HSE06-D3(BJ)//r2SCAN+rVV10 predicts that the etch step (*O)2SiCl2 + HCl(g) → (*O)SiCl3 + *OH (HCl breaking the Si-O back bond; once the site has reacted with 1 HCl) on amorphous SiO2 with 4.1 OH per nm² (at the Si that starts bonded to O at 1.60, O at 1.61, Cl at 2.03 and Cl at 2.04 Å, whose 1.61 Å bond breaks, 1.45 nm² cell) (remark: r2SCAN+rVV10 missed its lab check on barriers; one patch of a glass that a learned potential made; one site of one small amorphous model; the surface is metastable, as it has a lower form) has an energy barrier from the adsorbed reactants to the transition state of 1.48 eV, an energy of the transition state with respect to the infinitely separated reactants of 1.05 eV and a ΔE‡_rev of 1.18 eV.
rev-vdW-DF2//r2SCAN+rVV10 predicts that the reaction Hf(SCH3)2* + 2 Cl* → Hf vacancy + HfCl2(SCH3)2(g) at a top Hf atom (originally bonded to 4 O and 3 Cl) on chlorinated (1̄11)-oriented slab of monoclinic HfO₂ with 9.2 × 10¹⁴ chlorine atoms per cm² (1.31 nm² surface cell) (remark: not checked against measurements; includes the strain of a crowded layer; may include a rearrangement of the surface) has an energy cost of releasing the etch product from the surface into the gas phase of 2.03 eV.
DFT (r2SCAN) predicts that Gd/Nb co-doped tetragonal ZrO₂ (P42/nmc) with 12.5% Gd and 12.5% Nb on the cation sites (no applied stress, one SQS realization with cell contents Zr₂₄Gd₄Nb₄O₆₄) (remark: the same calculation in r2SCAN+rVV10 missed its lab check) has a mean strain-clamped static permittivity, electronic plus ionic of 37.6, a lowest principal clamped static permittivity ε^S of 22.8, a second-largest principal static permittivity at constant strain of 44.3 and a highest principal static k value at fixed strain of 45.7.
PBE0-D3(BJ)//ωB97X-D3(BJ) predicts that the gas-phase dissociative ionization e⁻ + ZnFI → ZnF + I⁺ + 2 e⁻ (remark: not checked against measurements) has a 0 K thermochemical threshold energy of 13.59 eV.
HSE06+rVV10 on r2SCAN+rVV10 geometries gives Zn single atom on pristine 1T-phase SnS₂ monolayer, free-standing (remark: not checked against measurements; may not be converged) a through-plane migration barrier across the sheet from the landing site of 3.67 eV.
ωB97M-V//ωB97X-D3(BJ) gives the gas-phase dissociative electron attachment e⁻ + WOCl4(PMe3) → WCl4(PMe3)⁻ + O (remark: not checked against measurements) a 0 K thermochemical threshold energy of 3.08 eV.
PBEsol ΔSCF on r2SCAN+rVV10 geometries predicts that a C atom (bonded to 3 H and O) of intact adsorbed MeOH on bare, unpassivated (100) TiN (adsorption density 0.86 nm⁻²) (remark: not checked against measurements) has a core-level C 1s binding-energy shift (relative to C bonded to 3 H and O in gaseous MeOH, after adding the adsorbate-free surface's work function) of -1.94 eV.
DFT (LDA) predicts that polar orthorhombic (Pca21) HfO2 with In on 12.5% of the cation sites and Ta on 12.5% of the cation sites (stress-free, one quasi-random Hf24In4Ta4O64 cell, uniform polarization reversal with oxygen crossing the cation planes, through Pbcm) (remark: the same calculation in r2SCAN+rVV10 missed its lab check; real films switch at far lower fields) has an intrinsic switching field from the maximum slope of the energy path, forward of 19.3 MV/cm and an ideal coercive field from the steepest point of the switching energy profile, backward of 17.4 MV/cm.
PBE0-D3(BJ)/SMD//B3LYP-D4 with 12 explicit outer waters predicts that the formation of [Mo(OH)₂(H₂O)₄]⁺ by H⁺-coupled single-electron reduction of [Mo(OH)₃(H₂O)₃]⁺ in water (remark: the method's mean absolute error on like measurements is 0.19 V) has a standard reduction potential on the SHE scale of 0.06 V.
r2SCAN molecular dynamics gives one impact of a neutral 14.3 eV Xe atom on bare Pt(111) (incident at 45° from the normal, on a line that passes 1.61 Å from Pt at the top and 0.84 Å from Pt at the top, slab at 0 K) (remark: one trajectory, not a mean) a maximum depth d_max of Xe below the topmost host atom (negative above it) of -1.82 Å, a smallest projectile–Pt internuclear distance during the collision of 2.07 Å and an energy of the most energetic Pt recoil in the target of 2.46 eV.
RPBE//rev-vdW-DF2 gives CH₃CHC(C)O adsorbed on the Ru (101̄5) facet (remark: the same calculation in rev-vdW-DF2 missed its lab check) an energy of formation from CH₄(g), H₂O(g) and H₂(g) of 4.13 eV.
RPBE gives the Ag–vacancy pair moving on the Mo sublattice in Mo (path: the lowest for long-range travel) a migration energy of 1.29 eV.
r2SCAN with spin–orbit coupling + Boltzmann transport with a constant mean free path predicts that LaIrP (space group I4₁md, #109) (after r2SCAN structural relaxation) (remark: not checked against measurements) has a Δρ_⊥/ρ_0 (orbital, averaged over three axes, Bλ = 100 T·nm) of 2.2 %, a Δρ_⊥/ρ_0 (orbital, averaged over three axes, Bλ = 1000 T·nm) of 51 %, a longitudinal orbital magnetoresistance Δρ/ρ at Bℓ = 100 T nm, averaged over three axes of 0.64 % and a longitudinal orbital magnetoresistance Δρ/ρ at Bℓ = 1000 T nm, averaged over three axes of 11 %.
DFT (r2SCAN) predicts that the O interstitial (Oᵢ) in NiAl (space group Pm3̄m, #221) (most stable site without zero-point energy, O next to 2 Al and 2 Ni, O taken from O2 gas) (remark: not checked against measurements) has a solution energy E_sol excluding zero-point energy of -0.55 eV.
RPBE on r2SCAN+rVV10 geometries gives single Fe adatom on a free-standing h-BN monolayer containing a single N vacancy (remark: not checked against measurements; leaving the opening costs more) an out-of-plane diffusion barrier across the sheet from the top side, from the landing site of 3.18 eV and a through-sheet diffusion barrier from below, starting at the landing site of 3.18 eV.
scalar-relativistic r2SCAN predicts that an isolated neutral Cr–Bi atom pair (lowest-energy electronic solution found, interaction potential in units of the bare nucleus–nucleus Coulomb energy) (remark: not checked against measurements; lacks spin-orbit coupling, which matters here) has a screening function at an interatomic distance of 1.1 Å of 0.00514, a screening function at an interatomic distance of 1.2 Å of 0.00375, a screening function at an interatomic distance of 1.3 Å of 0.00269, a screening function at an interatomic distance of 1.4 Å of 0.00194, a screening function at an interatomic distance of 1.5 Å of 0.00137 and a screening function at an interatomic distance of 1.6 Å of 0.000957.
hybrid DFT (HSE06) predicts that a vacant Ga site (Va_Ga) in GaP (charge state -1, S = 1, approximately C_3v symmetry) (remark: such values missed their lab check; not corrected for spin contamination) has a ZFS parameter D (spin-spin only) of 840 MHz and an absolute value of the rhombic ZFS parameter E (spin-spin part) of 0.00 MHz.
r2SCAN+rVV10//rev-vdW-DF2 gives V₅P₃ (space group P6₃/mcm, #193) (remark: not checked against measurements) a harmonic Gibbs free energy of formation at 200 °C from solid V and black phosphorus of -0.842 eV per atom, a harmonic Gibbs free energy of formation at 300 °C from solid V and black phosphorus of -0.836 eV per atom and a harmonic Gibbs free energy of formation at 400 °C from solid V and black phosphorus of -0.829 eV per atom.
LAK on r2SCAN geometries gives an O atom (neighbours In at 2.13 Å (which has 6 O), In at 2.13 Å (5 O), In at 2.21 Å (6 O), In at 2.31 Å (5 O); 2.99 Å from the defect) at an O vacancy holding one H (charge +1; as H on metal; the missing O was bonded to 4 In; nearest metals In at 2.2 Å, In at 2.2 Å, In at 2.4 Å, In at 2.6 Å and In at 3.6 Å) in In₂O₃ (amorphous) (remark: such values missed their lab check; a learned potential made the glass; includes a lasting rearrangement of the glass; the sign means little, as η is near 1) a ¹⁷O C_Q of 2.73 MHz and an EFG asymmetry parameter η of 0.91.
r2SCAN+rVV10 with spin–orbit coupling predicts that In_Se in free-standing monolayer 2H-MoSe₂ (remark: such values missed their lab check) has a charge-state transition level (+1/0) referenced to the VBM of 0.27 eV, a charge-state transition level (+1/0) under the CBM of 1.19 eV, an absolute (+1/0) transition level (vacuum level = 0) of -5.21 eV, a charge-state transition level (0/-1) referenced to the VBM of 1.16 eV, a charge-state transition level (0/-1) under the CBM of 0.30 eV and an absolute (0/-1) transition level (vacuum level = 0) of -4.32 eV.
DFT (r2SCAN) gives an O atom (bonded to 1 In and 2 Ga at 1.84 to 2.20 Å) in amorphous InGaZnO4 of low density (5.53 g/cm³) (defect-free, quenched sample 8) (remark: such values missed their lab check; a learned potential made the glass) a ¹⁷O C_Q of 5.82 MHz and an EFG asymmetry parameter η of 0.06.
DFT-PBEsol predicts that pseudomorphic Ni on bare TaC(100) (remark: the same calculation in r2SCAN+rVV10 missed its lab check on wetting) has an incremental formation energy per atom of layer 1 vs. unstrained bulk metal (negative values indicate wetting) of 0.70 eV, a ΔE per atom for adding monolayer 2 from unstrained bulk metal of 0.12 eV, a ΔE per atom for adding monolayer 3 from unstrained bulk metal of 0.19 eV, a surface energy change Δγ at 1 ML, with the film metal referenced to its bulk of 1.13 J/m² and a first-layer binding energy per atom with respect to isolated gas-phase atoms (positive if bound) of 4.76 eV.
HSE06 ΔSCF on r2SCAN geometries gives an O atom (of a hydroxyl; neighbours Zn at 1.98 Å (which has 4 O), Zn at 2.12 Å (4 O), In at 2.57 Å (6 O); H at 0.973 Å; 0.97 Å from the defect) at interstitial H (charge -1; as a hydroxyl; nearest metals Zn at 2.5 Å, Zn at 2.5 Å, Zn at 2.7 Å, In at 2.9 Å and Zn at 3.1 Å) in amorphous In-Zn oxide (In:Zn = 1:2) (remark: a learned potential made the glass; it may ionize in a larger cell; metals trap two of the electrons, and in HSE06 such forms are almost never as stable as charge +1; includes a lasting rearrangement of the glass; without the cell's charged background, about 0.2 eV higher per unit of positive charge) an O 1s binding energy relative to the average for oxygen in the defect-free film of 1.72 eV.
hybrid DFT (HSE06) gives B≡Si3 in place of •C≡Si3 near the {0001} 4H-SiC–SiO₂ interface (at a depth of 0.9 Å in 4H-SiC, measured from interface 2 between its C face (0001̄) and SiO₂) (remark: one site in one model) a net spin magnetic moment in charge state +1 of 1 Bohr magnetons, a length of the shortest bond formed by the B atom, with Si, charge state +1 of 1.922 Å, a q_IAO(B), charge state +1 of -0.44 e and a largest atomic Hirshfeld spin population, on B, charge state +1 of 0.18 Bohr magnetons.
r2SCAN+rVV10 predicts that tetragonal WSi2 (space group I4/mmm) has a relaxed volume difference with respect to the rev-vdW-DF2 value of -2.1 %.
HSE06 on r2SCAN geometries predicts that an O atom (bonded to 1 In and 2 Zn; 2.92 Å from the defect) at an O vacancy holding one H (charge -1; as H on metal; the missing O was bonded to 1 Ga and 3 Zn; nearest metals Zn at 1.7 Å, Zn at 1.8 Å, Zn at 2.3 Å, Ga at 2.8 Å and In at 3.5 Å) in amorphous In-Ga-Zn-O (In:Ga:Zn = 1:2:1) (remark: such values missed their lab check; a learned potential made the glass; metals trap two of the electrons, and in HSE06 such forms are almost never as stable as charge +1) has a ¹⁷O C_Q of 3.97 MHz.
transition-state theory on optB88-vdW//r2SCAN+rVV10 gives tricarbonyl(trimethylenemethane)ruthenium adsorbed on a full inhibitor layer of acetic acid (bound by AcOH + NH2* → C2H3O2* + NH3; 4.3 per nm²) on a-Si₃N₄ surface bearing 4.3 NH₂ groups and 4.3 NH groups per nm² (1.16 nm² supercell) (remark: not checked against measurements; one patch of a glass that a learned potential made; the slab has a lower form; with estimated vibrations) an E_a(molecular desorption, 250 °C) in the Arrhenius rate law of 0.71 eV, a common logarithm of k_des in s⁻¹ for the molecularly adsorbed species leaving intact at 150 °C of 9.0, a common logarithm of k_des in s⁻¹ for the molecularly adsorbed species leaving intact at 250 °C of 10.7 and a common logarithm of k_des in s⁻¹ for the molecularly adsorbed species leaving intact at 350 °C of 11.8.
RPBE//rev-vdW-DF2 gives AlH(CH₃)₂Cl on the Al-terminated (110) surface of Al₃Ti (remark: the same calculation in rev-vdW-DF2 missed its lab check) a formation energy w.r.t. Al(s) + CH₄(g) + HCl(g) + H₂(g) of -0.07 eV.
hybrid DFT (HSE06) predicts that an O vacancy near the interface of SiO2 on the polar faces of GaN (0.7 Å into the amorphous SiO2 from interface 1, the Ga face, (0001), of GaN against SiO2, total charge 0, reaction: the O vacancy + H2 → 2 H on its cations) (remark: one path at one site in one model; not checked against measurements) has an energy barrier from the initial state to the transition state of 0.39 eV, an activation energy for the reverse reaction, E_a,r of 1.71 eV and a reaction energy ΔE_r (E_FS − E_IS) of -1.32 eV.
RPBE ΔSCF on r2SCAN+rVV10 geometries gives a C atom (bonded to H and 2 C, and to Ru of the surface) of intact adsorbed NiCp2 on bare, unpassivated (110) RuAl (adsorption density 1.00 nm⁻²) (remark: not checked against measurements; partly dissociated, with a bond stretched by over 18%) an E_B(C 1s) + Φ(adsorbate-free surface) − E_B(C 1s of C bonded to 4 H in gas-phase CH₄) of -2.31 eV.
r2SCAN-D4//ωB97X-D3(BJ) gives the dissociation of an isolated FeOF₂ molecule into FeF₂ and O⁻ upon capture of a free electron (remark: not checked against measurements; the double hybrid and the other functionals disagree) a 0 K thermochemical threshold energy of 1.72 eV.
LAK gives Sc2Os5B4 (space group Pbam) (r2SCAN structure, axes c < a < b) a specific Sharvin conductance, (001) plane of 0.111 ×10¹⁵ S/m², a specific Sharvin conductance, (100) plane of 0.0765 ×10¹⁵ S/m², a specific Sharvin conductance, (010) plane of 0.135 ×10¹⁵ S/m², a specific Sharvin conductance, (110) plane of 0.106 ×10¹⁵ S/m², a specific Sharvin conductance, (101) plane of 0.108 ×10¹⁵ S/m² and a specific Sharvin conductance, (011) plane of 0.115 ×10¹⁵ S/m².